DFT results

* Zn$_3$BeTe$_4$ (No. 121): HSE06 calculated direct gap E$_g$^dir 2.72 eV, calculated fundamental gap including spin–orbit effects 2.41 eV
* GdIn$_3$ (No. 221), (1 1 1) surface: RPBE RPBE ΔE$_{ads}$(*H) 0.14 eV, RPBE ΔE$_{ads}$(*N) -0.04 eV, RPBE adsorption energy difference E$_{ads}$(H) − E$_{ads}$(N) 0.18 eV
* LiIn$_2$AsTe$_2$ (No. 119), NM calculation: r²SCAN density ρ 4.98 g cm⁻³, E$_{coh}$ 2.94 eV per atom
* AgAuZn$_2$ (No. 225), (1 1 1) surface: r²SCAN electron work function 4.22 eV
* CaNi4Zn (P-6m2): r²SCAN+rVV10 atomic volume 13.7 Å³ per atom
* Ba$_4$Mn$_3$O$_{10}$ (No. 64): HSE06 calculated band gap E$_g$ 3.76 eV
* LiCrTiO$_4$ (No. 95): r²SCAN atomic volume 10.2 Å³ per atom
* Ga$_{14}$AlCrO$_{24}$ (No. 1): HSE06 calculated band gap E$_g$ 3.79 eV